Simulation summary

We ran SevenNet-0 (machine-learned potential) on CdZnO2 in I41/amd and found that its E_f is -1.16 eV/atom.
When Mg2Zn3S4Te in R3m is calculated with AM05 (remark: doubtful: it includes the strain energy of another functional's geometry), the E_f is -0.80 eV/atom.
We ran vdW-DF-cx on ZrNb₂WS₈ in P3m1 (remark: doubtful: it includes the strain energy of another functional's geometry) and found that its E_f is -1.25 eV/atom.
When HgGaAlTeS2Se in P1 is calculated with PBEsol+D3(BJ), the E_f is -0.69 eV/atom.
We ran DFT-LDA on Sn7Ge6Pb2Si in Pm and found that its E_f is 0.10 eV/atom.
When HfIn₃N₄ in Pm3̄m is calculated with MACE-MPA-0 (machine-learned potential), the E_f is -0.14 eV/atom.
When TiRu₄Zn₂Ge in P4/mmm is calculated with PET-OMat-S (machine-learned potential), the E_f is -0.24 eV/atom.
When LaTi5Al4 in P4/mmm is calculated with PET-OMat-S (machine-learned potential), the E_f is -0.16 eV/atom.
When B2 magnesium monoxide is calculated with RPA@r2SCAN, the E_f is -2.26 eV/atom. Measurements on MgO (Fm-3m) find a formation enthalpy of -601.7 kJ/mol (298.15 K, coarse-grained).
We ran r2SCAN meta-GGA on VWTaRu in F-43m and found that its E_f is -0.07 eV/atom.
We ran HSE06 hybrid DFT on CsRbH₄N₂ in Pm (remark: doubtful: it includes the strain energy of another functional's geometry) and found that its E_f is -0.33 eV/atom.
We ran PET-OMat-S+D3(BJ) (machine-learned potential) on Al₈As₇Sb in P4̄m2 and found that its E_f is -0.35 eV/atom.